DFT results

When MgRh2W in P4/mmm (biaxially strained by +1.5% in the (100) plane) is calculated with hybrid DFT (HSE06), the theoretical E_gap is 0.0 eV.
We ran HISS on CuSe2Ta in P63mc (remark: doubtful) and found that its theoretical E_gap is 0.4 eV.
When wurtzite ZnSe in P63mc (+3% uniaxial strain along [1-100], other dimensions held) is calculated with hybrid DFT (HSE06), the theoretical E_gap is 2.3 eV. In the lab, unstrained ZnSe (wurtzite, P63mc) shows a band gap of 2.8 eV (300 K, direct).
When Pb3S4Se2Sn3 in P3m1 (-1% strain applied along the [0001] axis) is calculated with B3PW91, the theoretical E_gap is 0.8 eV.
We ran HISS on AuCuCl6 in R-3 and found that its theoretical E_gap is 1.3 eV.
When Cd2Rb2SSe2 in C2/m is calculated with optB88-vdW, the theoretical E_gap is 1.2 eV.
When InGa2PSb2 in P3m1 (on the lattice of InGa2PAs2) is calculated with TASK, the theoretical E_gap is 0.0 eV.
We ran HSEsol on BrCs2I5MnSr in I4mm and found that its theoretical E_gap is 3.9 eV.
We ran hybrid DFT (HSE06) on AsCaSY in R3m and found that its theoretical E_gap is 1.0 eV.
When Au2CdGeSe2Te2 in Fmm2 (fixed Ag2CdGeSe2Te2 cell) is calculated with DFT (LDA), the theoretical E_gap is 0.0 eV.
We ran RS-DDH+SOC on Al4GaInTe6 in Cm and found that its theoretical E_gap is 2.0 eV.
When AgCuPdZn in P4mm is calculated with hybrid DFT (HSE06) (remark: doubtful: it relaxed to a cell whose proportions differ from the given one's by over 8%), the theoretical E_gap is 0.0 eV.
We ran BLYP on Bi2Se3 in P21/m (-4.5% biaxial strain in the (100) plane) and found that its theoretical E_gap is 1.1 eV. In the lab, unstrained Bi2Se3 (tetradymite, R-3m) shows a band gap of 0.27 eV (298 K).
We ran rev-vdW-DF2 on Au4ScZr3 in I4mm and found that its theoretical E_gap is 0.0 eV.
When MoZn in P21/m is calculated with hybrid DFT (HSE06), the theoretical E_gap is 0.0 eV.
We ran vdW-DF-cx on F6SrZn2 in C2/m (biaxially strained by -2.4% in the (001) plane) and found that its theoretical E_gap is 4.9 eV.